First-principles data

Zr2CS MAX phase (space group P63/mmc) by DFT-PBEsol -> mean density of states in a window of roughly ±0.4 eV centred on EF 0.219 states/eV per atom
1T-TaSe2, -3% biaxial strain in the (0001) plane by PBE+D3(BJ) -> a-axis lattice constant 3.337 Å, cell parameter along the c axis 6.249 Å [observed: unstrained TaSe2 (1T, P-3m1): a = 3.477, c = 6.272 Å]
NbS2, sheet by GFN1-xTB (tight binding) -> mean density of states in a window of roughly ±0.4 eV centred on EF 0.902 states/eV per atom
thortveitite-type Mg2As2O7 (space group C2/m), (110) surface, 10.4 Å film by DFT-PBE (remark: doubtful: the cells may differ in a second way, such as a distortion that only some of them made, so their differences needn't come from the stated change) -> specific surface energy 0.40 J m⁻²
CoTi (space group Pm-3m) by optB88-vdW (remark: doubtful) -> spin polarization near the Fermi level 7.47 %
ferroelectric SnPS3, neutral S on the P site (S_{P}) (site 2 of 2), supercell size: 40 atoms by DFT (LDA) -> net spin magnetization integrated over the cell 0.954 μB, highest spin moment of any atom 0.253 μB
GaAlAs2 (space group Cm) by DFT-r2SCAN -> calculated band-gap energy 1.39 eV
NbTa2HfC4 (space group C2/m), neutral missing C atom (v_{C}) (next to 1 Hf, 2 Nb and 3 Ta), supercell size: 32 atoms by DFT-PBEsol -> mean density of states in a window of roughly ±0.4 eV centred on EF 0.313 states/eV per atom